{"formula": "double perovskite TiLa₂MgO₆", "case": "+0.8% uniaxial strain along [100]", "xc": "GGA-PBEsol", "maximum distance from La to its first-shell neighbors [Å]": 2.785, "mean transverse normal strain [%]": -0.258}
{"formula": "La2YScO6", "sg": "Amm2", "case": "at 10 GPa", "xc": "GGA-PBEsol", "maximum distance from La to its first-shell neighbors [Å]": 2.560, "volume strain ε_V [%]": -6.201}